Simulation summary

crystal	symmetry	system	functional	result
SrCa₂Al	P4/mmm, No. 123	-	r²SCAN+rVV10	mean density of states in a window of roughly ±0.2 eV centred on EF 0.821 states/eV per atom; Fermi-surface average of vF 4.486 10⁵ m/s
HfTi₂Ag₃	P4/mmm, No. 123	-	HSE06	mean density of states in a window of roughly ±0.2 eV centred on EF 0.974 states/eV per atom
HfCuSi2	P4/nmm	+2.4% biaxial strain in the (001) plane	GGA-PBEsol	mean density of states in a window of roughly ±0.2 eV centred on EF 0.414 states/eV per atom; strain energy per atom 12.72 meV atom⁻¹; average in-plane normal stress (+ tensile, − compressive) 5.601 GPa
ZrTaMo₂	Fm3̄m, No. 225	on the lattice of ZrTaNb2	SCAN+rVV10	mean density of states in a window of roughly ±0.2 eV centred on EF 1.276 states/eV per atom; Fermi-surface average of vF 4.897 10⁵ m/s
SrPt₂In₂	I4/mmm, No. 139	-	LDA	mean density of states in a window of roughly ±0.2 eV centred on EF 0.499 states/eV per atom
HfTiSe₂Te₂	P2/m, No. 10	+2% uniaxial strain along [010]	HSE06+D3(BJ)	mean density of states in a window of roughly ±0.2 eV centred on EF 0.152 states/eV per atom; strain energy per atom 3.237 meV atom⁻¹; uniaxial tensile stress (negative in compression) 1.984 GPa
InSn	P4/mmm, No. 123	+2% uniaxial strain along [100], other dimensions held	optPBE-vdW	mean density of states in a window of roughly ±0.2 eV centred on EF 0.560 states/eV per atom; Fermi-surface average of vF 10.24 10⁵ m/s; uniaxial tensile stress (negative in compression) 1.246 GPa
Zr3Cd3Cu2	P-62m	-	HSE06	mean density of states in a window of roughly ±0.2 eV centred on EF 0.744 states/eV per atom